1. Cs2RbAsF6 (space group Fm-3m): evGW@r2SCAN E_onset (α = 10 μm⁻¹) 7.935 eV, 589 nm reflectivity 4.088 %, refractive index at a wavelength of 589 nm 1.507, 589 nm extinction coefficient 0.000, refractive index at a wavelength of 193 nm 1.651, 193 nm extinction coefficient 0.000
2. CrCu3 (space group I4/mmm): GGA-PBEsol transverse sound velocity vt of the polycrystalline aggregate 2.843 km s⁻¹, elastic Debye temperature θD 413.5 K